Calculated properties

Task: estimate the transition-state theory on RPBE//r2SCAN+rVV10 result for the etch step *Ga + *NH2 + HF(g) + NH3(g) → *Ga-F + NH3(g) + NH3(g) (HF turning NH2 into NH3, with NH3 as the proton's relay) on (0001)-oriented GaN whose top Ga sites are 75% NH2-covered and otherwise NH3-covered (1.05 nm^2 surface supercell) (remark: not checked against measurements; the polar slab has an unscreened field).
Answer: log10 of the kinetic constant in s⁻¹ for going from an intermediate over the transition state at 25 °C -14.9, log10 of the kinetic constant in s⁻¹ for going from an intermediate over the transition state at 250 °C -2.8 and log10 of the kinetic constant in s⁻¹ for going from an intermediate over the transition state at 600 °C 3.6

Task: estimate the r2SCAN molecular dynamics result for the recoil ejection of Al from the surface of clean Al(111) + 1.2 O/nm² (0 K, 0.83 nm² cell, one trajectory: Al kicked outward along the normal with 5.224 eV, 9 Al-Al and 1 Al-O bonds to the surface, 0.76 Å below the topmost atom).
Answer: Al restoring force (t = 8.76 fs) 1.00 eV/Å, Al restoring force (t = 18.08 fs) 0.75 eV/Å, Al restoring force (t = 26.19 fs) 1.09 eV/Å, Al restoring force (t = 36.62 fs) 1.37 eV/Å, Al restoring force (t = 48.27 fs) 1.51 eV/Å and Al restoring force (t = 59.4 fs) 1.41 eV/Å

Task: estimate the rev-vdW-DF2//r2SCAN+rVV10 result for the ligand transfer O* + SiF4 → O-SiF3* + F*, which hands F to a top In atom (originally bonded to 5 O) on clean In2O3(111) surface of the bixbyite phase (1.78 nm^2 surface supercell) (remark: not checked against measurements; a higher saddle may lie on the way; the ligand ends on another atom; the saddle covers only a later part of the step).
Answer: Ea from the adsorbed state 0.41 eV and ETS − E_separated reactants -0.46 eV

Task: estimate the GGA-PBEsol result for the band of the umbrella of CH3 bonded to Si (2 modes per cell) at the reacting site after the step SiMe2(NMe2)2 → SiMe2(NMe2)* + NMe2* on HfO2(-111) (monoclinic, clean surface) (supercell cross-section 1.3 nm²) (remark: not checked against measurements; the product may have lower forms).
Answer: out-of-plane IR intensity per cell 3.0 km/mol

Task: estimate the r²SCAN result for a Ga atom (neighbours O at 1.82, 1.86, 1.88 and 1.97 Å; nearest metal Ga at 2.75 Å; 2.55 Å from the defect) at an O vacancy (charge +2; the missing O was bonded to 1 In and 2 Ga; nearest metals Ga at 2.4 Å, Ga at 2.6 Å, In at 2.6 Å, In at 3.0 Å and Ga at 3.1 Å) in amorphous In-Ga mixed oxide with a molar In-to-Ga ratio of 1:5 (remark: not checked against measurements; a learned potential made the glass; includes a lasting rearrangement of the glass; without the cell's charged background, about 0.2 eV higher per unit of positive charge; with the core hole its sign may differ).
Answer: Ga 1s binding energy shift without final-state effects, relative to the Ga average in the defect-free film 0.60 eV and Ga 1s binding energy shift without final-state effects, relative to the same atom in the absence of the defect 0.59 eV

Q: What does HSE06 on r2SCAN+rVV10 geometries give for AlN (wurtzite), Nd content 4.17% of cation sites (zero pressure, one Al46Nd2N48 SQS) (remark: this method missed its lab check; 4f levels left out)?
A: The calculated VBM–CBM gap (counting any defect levels) is 5.1 eV.

Task: estimate the LAK on r2SCAN geometries result for a Zn atom (neighbours O at 1.84, 1.88 and 1.89 Å; nearest metal Zn at 2.94 Å; 2.34 Å from the defect) at an O vacancy (charge +2; the missing O was bonded to 1 In and 3 Zn; nearest metals Zn at 2.2 Å, In at 2.3 Å, Zn at 2.3 Å, Zn at 2.9 Å and Zn at 3.7 Å) in amorphous 5:1:6 indium-gallium-zinc oxide (remark: such values missed their lab check; a learned potential made the glass; includes a lasting rearrangement of the glass).
Answer: C_Q(⁶⁷Zn) 57.8 MHz and η (EFG) 0.06

Q: What does HSE give for a near-interface V_O–F complex for SiO2 on Si0.75Ge0.25(001) pseudomorphically strained to Si (z = 0.4 Å into amorphous SiO2, with z = 0 at interface 1) (remark: one site in one model; shallow levels aren't counted; its depth differs with its charge)?
A: The preferred charge state in the p-type limit (Fermi level at the Si0.75Ge0.25 VBM) is 1 e and the q (EF at Si0.75Ge0.25 CBM) is 0.00 e.

Task: estimate the RPBE//rev-vdW-DF2 result for NH2NH(ads) on Ru(0001) at a preadsorbed hfac coverage of 1.3 nm⁻² (1.59 nm² cell, hfac: hexafluoroacetylacetonate) (remark: the same calculation in rev-vdW-DF2 missed its lab check on clean surfaces; the clean surface's cell may differ in width).
Answer: coverage-induced change in adsorption energy from the clean surface (positive if weaker) -0.33 eV

Task: estimate the LAK on r2SCAN geometries result for an O atom (bonded to 1 In, 1 Ga and 1 Zn; 3.67 Å from the defect) at interstitial H (charge +1; as a hydroxyl; nearest metals Ga at 2.4 Å, Zn at 2.6 Å, In at 2.7 Å, Ga at 3.2 Å and Zn at 3.3 Å) in low-density a-InGaZnO4 (ρ = 4.75 g/cm³) (remark: such values missed their lab check; a learned potential made the glass; includes a lasting rearrangement of the glass).
Answer: NQCC C_Q for ¹⁷O 3.92 MHz

Task: estimate the HSE06-D3(BJ)//r2SCAN+rVV10 result for the reaction As4(g) → As4* (adsorption of a growth species) on clean InAs (111)B substrate with the (2×2) surface structure (periodic surface cell, 1.92 nm²) (remark: not checked against measurements).
Answer: energy change on adsorption ΔE -0.95 eV

Task: estimate the r2SCAN ΔSCF result for the Ag(Zn)–Al(Zn) center in zinc-blende ZnS (No. 216) (charge 0, atom: S with 1 Al at 2.23 Å, 2 Zn at 2.34 Å and 1 Ag at 2.51 Å, 2.2 Å from the defect) (remark: such values missed their lab check, which had only other elements).
Answer: change in sulfur 2p binding energy from its perfect-crystal value 0.04 eV, S 2p BE shift due to initial-state effects, relative to the perfect lattice -0.04 eV and final-state term of the S 2p CLS (referenced to the defect-free bulk) 0.08 eV

Q: What does r²SCAN give for NbN (Fm-3m) (in biaxial tension in (110), equal strains in the plane, free along its normal) (remark: in r2SCAN the structure is unstable, or nearly so, even before it's strained)?
A: The perpendicular strain ε⊥ at an in-plane biaxial strain of 20% is -12.6 %, the perpendicular strain ε⊥ at an in-plane biaxial strain of 22% is -12.9 %, the perpendicular strain ε⊥ at an in-plane biaxial strain of 24% is -13.1 %, the perpendicular strain ε⊥ at an in-plane biaxial strain of 26% is -13.6 %, the perpendicular strain ε⊥ at an in-plane biaxial strain of 28% is -14.3 % and the perpendicular strain ε⊥ at an in-plane biaxial strain of 30% is -14.9 %.

Task: estimate the r²SCAN result for an O atom (bonded to 2 In and 1 Ga; to 3 In and 1 Ga without the defect; 3.23 Å from the defect) at interstitial H (charge -1; as a hydroxyl; nearest metals In at 2.4 Å, In at 2.7 Å, In at 2.7 Å, In at 3.0 Å and Ga at 3.2 Å) in amorphous In-Ga-Zn oxide (In:Ga:Zn = 3:1:1) (remark: such values missed their lab check; a learned potential made the glass; the structure isn't a minimum in HSE06; it may ionize in a larger cell; metals trap two of the electrons, and in HSE06 such forms are almost never as stable as charge +1).
Answer: NQCC C_Q for ¹⁷O 5.89 MHz and η (EFG) 0.10

Task: estimate the DD-PBE0 on HSE06 geometries result for the C(O)–Hf(Al) center in corundum (alumina) (charge 0, spin 1/2, about C1 symmetry, nucleus: O with 4 Al at 1.85 to 2.01 Å, 2.67 Å from the atom with the most spin).
Answer: ¹⁷O isotropic hyperfine coupling constant -13.1 MHz, ¹⁷O dipolar hyperfine coupling T (A∥ = a_iso + 2T) -4.81 MHz, oxygen-17 quadrupole coupling constant (QCC) 2.89 MHz and spin density integrated over the atom's Voronoi cell 0.029 electrons

Task: estimate the r2SCAN with half a core hole result for an O atom (neighbours Zn at 2.07 Å (which has 4 O), In at 2.20 Å (5 O), In at 2.21 Å (6 O), In at 2.27 Å (5 O)) in amorphous In-Zn mixed oxide with a molar In-to-Zn ratio of 5:1 (melt-quench model no. 3, without defects, 1 eV smearing, energy calibration from the experimental ZnO peak position) (remark: not checked against measurements; a learned potential made the glass).
Answer: O K-edge XANES peak height (absolute cross section, peak 1 of 3) 1.22 Mb, cross section at the 2nd of 3 maxima in the O K-edge NEXAFS 1.03 Mb and maximum cross-section of the 3rd of 3 peaks in the O K-edge absorption spectrum 0.81 Mb

Task: estimate the PBEsol on HSE06 geometries result for an O vacancy (charge +2; 5.7 Å into the amorphous SiO2 from the interface; nearest its centre are Si at 1.9 Å, O at 1.9 Å and O at 2.0 Å) in a stack of amorphous SiO2 on amorphous InGaZnO4 (model 2) (remark: atoms' shifts narrowly missed their lab check; one small model of the interface; atoms move off their sites).
Answer: initial-state ΔBE(O 1s) due to the defect (single atom, higher ΔBE of 2 site types 3.3 Å from defect center) 1.73 eV, initial-state O 1s core-electron binding energy shift (ΔCEBE) induced by the defect on one atom lying 3.4 Å from its centre, the lower in value of 2 classes at that radius 1.14 eV, initial-state ΔBE(O 1s) due to the defect (single atom, higher ΔBE of 2 site types 3.4 Å from defect center) 1.66 eV, initial-state Si 2p XPS shift produced by the defect at a single atomic site 3.5 Å from its center 2.13 eV and initial-state Si 2p XPS shift produced by the defect at a single atomic site 4.0 Å from its center 0.86 eV

Q: What does LAK on r2SCAN geometries give for a Ga atom (bonded to 5 O; 3.86 Å from the defect) at an O vacancy holding one H (charge -1; as H on metal; the missing O was bonded to 1 In, 2 Ga and 1 Zn; nearest metals Zn at 2.1 Å, In at 2.2 Å, Ga at 2.2 Å, Ga at 2.8 Å and Zn at 3.1 Å) in amorphous 1:4:1 indium-gallium-zinc oxide (remark: such values missed their lab check; a learned potential made the glass; it may ionize in a larger cell; metals trap two of the electrons, and in HSE06 such forms are almost never as stable as charge +1)?
A: The C_Q(⁷¹Ga) is -21.5 MHz.

Q: What does r2SCAN+rVV10 give for the reaction 1/2 Br2(g) → Br(surface) on initially clean Nb(110) after adsorption of 1.1 Br atoms per nm² (0.92 nm^2 surface supercell) (remark: this method missed its lab check)?
A: The average ΔE of reaction over the coverage range from zero to the present coverage is -3.55 eV.

Q: What does PBE0-D3(BJ)//ωB97X-D3(BJ) give for the gas-phase silylation NbI5 + SiHCl3 → Nb(SiCl3)I4 + HI (remark: not checked against measurements)?
A: The ΔH‡(298 K) relative to separated reactants on the singlet surface is 82.0 kJ mol⁻¹.

Q: What does HSE06 on r2SCAN+rVV10 geometries give for the polar Pca2₁ phase of HfO2 with 12.5 cat.% Gd and compensating vacancies on 3.12% of O sites (polar-phase (001) in-plane lattice, ε∥ = 0%, this phase in its lowest-energy epitaxial orientation, single quasirandom Hf28Gd4O62 supercell) (remark: not checked against measurements)?
A: The energy relative to the polar orthorhombic Pca2_1 film is 0.0 meV per formula unit.

Q: What does r2SCAN molecular dynamics give for one impact of a neutral 25 eV Ar atom on initially bare TiN(100), after adding 8.4 Cl per nm² (incident at 0° to the surface normal, trajectory 1.36 Å from Cl (height 2.2 Å above the top) and 1.01 Å from N (depth 0.3 Å below the top), 0 K slab) (remark: one trajectory, not a mean)?
A: The largest depth attained by Ar along the inward normal from the uppermost host atom (negative above it) is -0.90 angstrom, the distance of closest approach between the projectile and any Cl atom is 1.88 angstrom, the distance of closest approach between the projectile and any N atom is 2.02 angstrom, the distance of closest approach between the projectile and any Ti atom is 1.79 angstrom, the largest kinetic energy acquired by a recoiling Ti atom of the target is 3.96 eV and the largest kinetic energy acquired by a recoiling N atom of the target is 1.45 eV.

Q: What does r²SCAN give for substitutional tin (Sn_Ga) near the interface in an amorphous Al2O3-on-InGaZnO4 stack, both layers amorphous (2.5 Å into the amorphous InGaZnO4 from interface 2, at a site bonded to 4 O, Fermi level at the VBM of amorphous InGaZnO4, against grey Sn and α-Ga) (remark: one site in one model; not converged with the cell's size; not checked against measurements)?
A: The formation energy (q = +1) is 0.08 eV.

Q: What does HSE give for the La(Zr)–H(i) center in baddeleyite (zirconia) (charge -1, spin 1/2, about C1 symmetry, nucleus: Zr with 7 O at 2.04 to 2.26 Å, 3.34 Å from the atom with the most spin) (remark: hardly checked against measurements for such a metal; this charge is never the stable one; much of the isotropic part may be the PAW potential's error; the isotropic part is numerically unsure by about 3 MHz; the orbital term is left out, and may be large; the isotropic part lacks core polarization)?
A: The isotropic ⁹¹Zr HFCC is 10.2 MHz.